Computed values

Formula; Space group; System; Method; Remark; Result
In4GaP3As2; R3m; +3% uniaxial strain along [11-20], other dimensions held; MACE-MPA-0 (machine-learned potential); -; "energy relative to the unstrained structure 7.238 meV atom⁻¹; tension-positive uniaxial stress 2.830 GPa"
Sc₆Sn₂SiTe₃; C2/m, monoclinic; -; rev-vdW-DF2; doubtful: it includes the strain energy of another functional's geometry; energy relative to the composition-weighted average of Sc₂SiTe and Sc₂SnTe in their R-3m forms 6.801 meV atom⁻¹